Calculated properties

| Compound | System | Theory | Remark | Thermochemical threshold energy at 0 K [eV] |
|---|---|---|---|---|
| gas-phase dissociative electron attachment e⁻ + dmae → (CH3)2NCH2CHO + H⁻ | parent molecule: 2-dimethylaminoethoxyl radical | r²SCAN-D4//ωB97X-D3(BJ) | not checked against measurements | 0.44 |
| the gas-phase dissociative ionization e⁻ + TaCl4(acac) → TaCl3(acac) + Cl⁺ + 2 e⁻ | acac: acetylacetonato | B2GP-PLYP-D3(BJ)//ωB97X-D3(BJ) | not checked against measurements | 16.69 |
| the gas-phase dissociative ionization e⁻ + HfCl2(NH2)2 → HfCl2(NH2) + NH2⁺ + 2 e⁻ | - | CCSD(T)//ωB97X-D3(BJ) | not checked against measurements | 15.71 |
| gas-phase dissociative electron attachment e⁻ + GeMeF2 → GeMeF + F⁻ | - | B2GP-PLYP-D3(BJ)//ωB97X-D3(BJ) | not checked against measurements | 0.52 |
| gas-phase ion-pair formation e⁻ + Ca(allyl) → Ca⁺ + allyl⁻ + e⁻ | - | CCSD(T)//ωB97X-D3(BJ) | not checked against measurements | 7.17 |
| gas-phase dissociative electron attachment e⁻ + Ag(Me-amd) → Ag + Me-amd⁻ | Me-amd: N,N'-dimethylacetamidinato | B2GP-PLYP-D3(BJ)//ωB97X-D3(BJ) | not checked against measurements | 0.25 |
| the gas-phase dissociative ionization e⁻ + C2F5Cl → CF3CFCl + F⁺ + 2 e⁻ | parent molecule: chloropentafluoroethane | ωB97M-V//ωB97X-D3(BJ) | - | 22.41 |
| ionizing collision of an electron with a free SiCl₂Br₂ molecule producing SiClBr₂ + Cl⁺ + 2e | - | CCSD(T)//ωB97X-D3(BJ) | not checked against measurements | 17.46 |
| gas-phase negative ion formation via e⁻ + NbF₂Cl₃ → NbF₂Cl₂⁻ + Cl | - | r²SCAN-D4//ωB97X-D3(BJ) | not checked against measurements; a ground state's spin is unsure | 1.77 |
| gas-phase negative ion formation via e⁻ + GeF₃Br → GeF₃⁻ + Br | - | B2GP-PLYP-D3(BJ)//ωB97X-D3(BJ) | not checked against measurements | -0.34 |
| gas-phase reaction e + B(CO) → B⁺ + CO + 2e | - | r²SCAN-D4//ωB97X-D3(BJ) | not checked against measurements | 10.68 |
| gas-phase ion-pair formation e⁻ + Zr(NH2)2(NMe2) → Zr(NH2)2⁺ + NMe2⁻ + e⁻ | - | ωB97M-V//ωB97X-D3(BJ) | not checked against measurements | 9.46 |
| gas-phase electron-impact dissociative ionization e + RuOBr₄ → RuOBr₃⁺ + Br + 2e | - | CCSD(T)//ωB97X-D3(BJ) | not checked against measurements; some of this molecule's thresholds have a large triples correction | 10.48 |
| gas-phase electron-impact dissociative ionization e + Mo(NH₂)₄ → Mo(NH₂)₃⁺ + NH₂ + 2e | - | B2GP-PLYP-D3(BJ)//ωB97X-D3(BJ) | not checked against measurements | 9.66 |
| gas-phase electron-impact dissociative ionization e + PtCl₂ → PtCl⁺ + Cl + 2e | - | ωB97M-V//ωB97X-D3(BJ) | not checked against measurements | 12.90 |
| the gas-phase dissociative electron attachment e⁻ + HNC → NH + C⁻ | parent molecule: hydrogen isocyanide | CCSD(T)//ωB97X-D3(BJ) | not checked against measurements | 7.73 |
| gas-phase ion-pair formation e⁻ + LaCl3(NHMe2) → LaCl3⁻ + HNMe2⁺ + e⁻ | - | r²SCAN-D4//ωB97X-D3(BJ) | not checked against measurements | 7.84 |
| gas-phase dissociative electron attachment e⁻ + CoMe(CO)4 → CoMe(CO)3⁻ + CO | - | r²SCAN-D4//ωB97X-D3(BJ) | not checked against measurements; the double hybrid and the other functionals disagree | -0.27 |
| gas-phase dissociative electron attachment e⁻ + LaH(vinyl)2 → La(vinyl)2 + H⁻ | - | r²SCAN-D4//ωB97X-D3(BJ) | not checked against measurements | 2.17 |
| gas-phase dissociative electron attachment e⁻ + AlMe2(dmae) → AlMe2 + dmae⁻ | dmae: 2-dimethylaminoethoxo | ωB97M-V//ωB97X-D3(BJ) | not checked against measurements | 4.22 |
| the gas-phase ion-pair formation e⁻ + HfF4(CO) → HfF4⁻ + CO⁺ + e⁻ | - | B2GP-PLYP-D3(BJ)//ωB97X-D3(BJ) | not checked against measurements | 13.97 |
| gas-phase dissociative electron attachment e⁻ + SnF4(OMe2) → SnF3(OMe2)⁻ (as loosely held pieces) + F | - | ωB97M-V//ωB97X-D3(BJ) | not checked against measurements | 0.96 |
| the gas-phase dissociative ionization e⁻ + SiH2(OMe2) → SiH2 + Me2O⁺ + 2 e⁻ | - | r²SCAN-D4//ωB97X-D3(BJ) | not checked against measurements | 10.38 |
| gas-phase negative ion formation via e⁻ + CrO₂F → CrO₂⁻ + F | - | CCSD(T)//ωB97X-D3(BJ) | not checked against measurements; some of this molecule's thresholds have a large triples correction; spin-contaminated | 2.60 |